HSE06 on r²SCAN geometries gives an O atom (bonded to 1 In, 1 Ga and 2 Zn; 2.93 Å from the defect) at interstitial H (charge +1; as a hydroxyl; nearest metals Zn at 2.4 Å, In at 2.6 Å, In at 2.9 Å, In at 3.1 Å and Ga at 3.2 Å) in low-density amorphous InGaZnO4 (5.24 g/cm³) (remark: such values missed their lab check; a learned potential made the glass; the sign means little, as η is near 1) a quadrupole coupling C_Q of ¹⁷O of 2.31 MHz.